Computed values

- CO⁺ + W(CO)2(NH3) + 2e⁻ fragmentation channel of gas-phase W(CO)3(NH3) under electron impact: B2GP-PLYP-D3(BJ)//ωB97X-D3(BJ) (remark: not checked against measurements) thermochemical onset at 0 K 17.19 eV
- cubic ZnTe, carbon in an interstitial position: r²SCAN+rVV10 (remark: this charge state isn't settled) net atomic charge of C from Bader analysis, defect charge state 0 -0.99 e
- borophosphosilicate glass with three B and two P to 14 Si (modelled as Si28B6P4O75), reaction P=O + HF → P(F)-OH of one molecule with one P=O bond, at the bond with the lowest transition state found: r²SCAN+rVV10 (remark: barely checked against measurements; the glass is a bond-switching model; probably about 0.2 eV too low, to judge by coupled cluster on molecules) energy barrier relative to the most stable pre-reaction complex at the bond 0.53 eV
- wurtzite ZnO with Hf on 2.08% of the cation sites and compensating vacancies on 2.08% of the cation sites, stress-free, one quasi-random Zn46HfO48 cell: DFT-HSE06 (remark: not checked against measurements) clamped static relative permittivity perpendicular to the c axis 8.28, static dielectric tensor component ε33 at fixed strain 9.79
- Si0.5Ge0.5(100)-2×1 passivated with one hydrogen atom per dimer atom, recoil ejection of SiH from the surface, kick 25° from the outward normal at a random open azimuth to the group SiH as a whole, which has 3 Si-Ge bonds to the surface and whose Si lies 1.47 Å below the highest atom, 1.22 nm² cell at 0 K: DFT-r2SCAN mean length of its Si-Ge bonds to the surface (before the kick) 2.40 Å, Si-H bond length within the group (before the kick) 1.49 Å, total Bader charge of the group before recoil 0.30 e
- TiN(111) with a complete O monolayer at the would-be N positions and 1/3 ML of H bound to O, Mo atom (bonded to H and 5 Cl, and to Ti of the surface) of intact adsorbed MoCl5, adsorption density 1.08 nm⁻²: r²SCAN+rVV10 (remark: an idealized termination; may be in another magnetic state; a bond of the surface opens) r(Mo-H) 1.74 angstrom, shortest Mo–Cl bond 2.26 angstrom, longest Mo–Cl bond length 2.62 angstrom, Mo–Ti bond length to the surface 3.08 angstrom, z − z(top heavy atom of the adsorbate-free surface) 3.4 angstrom
- methylated a-SiO2 (SiOCH model) with 2.8 Si-CH3 and 1.4 OH per nm², reaction O-H* + MoO2Cl2 → O-MoO2Cl* + HCl at a full inhibitor layer of bis(dimethylamino)dimethylsilane (bound by SiMe2(NMe2)2 + H* → SiC4H12N* + C2H7N; 0.7 per nm²), surface cell area 1.45 nm²: r²SCAN+rVV10 (remark: not checked against measurements; one patch of a glass that a learned potential made; the slab may have a lower form) ETS − E(separated reactants) 0.64 eV, ETS − EIS, with the adsorbed state as initial state (IS) 1.14 eV, adsorbed-product state energy with respect to the isolated reactants 0.11 eV, net reaction energy with reactants and products at infinite separation 0.38 eV
- reaction Ni(iPr-amd)2* → Ni(iPr-amd)* + iPr-amd* on Si-terminated NiSi2(111), iPr-amd: N,N'-diisopropylacetamidinate: harmonic transition-state theory on r²SCAN+rVV10//rev-vdW-DF2 (remark: the same calculation in rev-vdW-DF2 missed its lab check on barriers; the path may rise further; only an estimate, as no saddle converged) 200 °C forward rate constant, log10(k/s⁻¹) -6.9, 300 °C forward rate constant, log10(k/s⁻¹) -3.4, 400 °C forward rate constant, log10(k/s⁻¹) -0.9, log₁₀(k_−1/s⁻¹), reverse step, per site with θ = 1 for each reacting adsorbate, T = 300 °C -21.5, log10 of the probability of reaction per surface impingement from the gas at 300 °C 0.0